DFT results

rhombohedral AgSn4Se8 (R-3m) / r²SCAN+rVV10 / mean Bader charge (Ag): 0.40 e / mean Bader charge (Sn): 1.29 e / mean Bader charge (Se): -0.70 e
monoclinic Rb3DySc2Se6 (C2/m) / r²SCAN+rVV10 / mean Bader charge (Rb): 0.78 e / mean Bader charge (Dy): 1.89 e / mean Bader charge (Sc): 1.83 e / mean Bader charge (Se): -1.32 e
triclinic PtC10N2H8Cl2F2 (P-1) / r²SCAN+rVV10 / mean Bader charge (N): -1.26 e / mean Bader charge (H): 0.13 e / mean Bader charge (Pt): 0.73 e / mean Bader charge (C): 0.32 e / mean Bader charge (Cl): -0.53 e / mean Bader charge (F): -0.69 e
BaPbCd2F8 (I-4m2) / r²SCAN / mean Bader charge (Ba): 1.71 e / mean Bader charge (Pb): 1.62 e / mean Bader charge (Cd): 1.53 e / mean Bader charge (F): -0.80 e
hexagonal Zr2Co3Sn (P63/mmc) / r²SCAN / mean Bader charge (Zr): 1.36 e / mean Bader charge (Co): -0.66 e / mean Bader charge (Sn): -0.74 e
VRuSi (Ima2) / r²SCAN / mean Bader charge (V): 1.14 e / mean Bader charge (Ru): -0.98 e / mean Bader charge (Si): -0.16 e
triclinic C20H14CuO10 (P-1) / r²SCAN+rVV10 / mean Bader charge (Cu): 1.32 e / mean Bader charge (H): 0.26 e / mean Bader charge (C): 0.36 e / mean Bader charge (O): -1.22 e
TiV6W5 (Immm) / r²SCAN / mean Bader charge (Ti): 1.10 e / mean Bader charge (V): 0.62 e / mean Bader charge (W): -0.97 e
orthorhombic HfZr2N4 (Cmcm) / r²SCAN / mean Bader charge (Hf): 2.41 e / mean Bader charge (Zr): 2.35 e / mean Bader charge (N): -1.78 e
tetragonal V2FeB2 (P4/mbm) / r²SCAN / mean Bader charge (V): 1.18 e / mean Bader charge (Fe): -0.09 e / mean Bader charge (B): -1.14 e
tetragonal CeCdSn2 (P4/mmm) / r²SCAN / mean Bader charge (Ce): 1.27 e / mean Bader charge (Cd): -0.15 e / mean Bader charge (Sn): -0.56 e
tetragonal CaMg6Si2 (P4/mmm) / r²SCAN / mean Bader charge (Ca): 1.40 e / mean Bader charge (Mg): 0.57 e / mean Bader charge (Si): -2.41 e
triclinic C7H10OS4Si (P-1) / r²SCAN+rVV10 / mean Bader charge (H): 0.05 e / mean Bader charge (Si): 2.93 e / mean Bader charge (C): -0.42 e / mean Bader charge (O): -1.19 e / mean Bader charge (S): 0.19 e
Zr4WC5 (R-3m) / r²SCAN / mean Bader charge (Zr): 2.00 e / mean Bader charge (W): 1.66 e / mean Bader charge (C): -1.93 e
rock-salt HfN (Fm-3m) / r²SCAN / mean Bader charge (Hf): 2.03 e / mean Bader charge (N): -2.03 e
orthorhombic Ca2FeO4 (Pbam) / r²SCAN+U / mean Bader charge (Ca): 1.56 e / mean Bader charge (Fe): 1.93 e / mean Bader charge (O): -1.26 e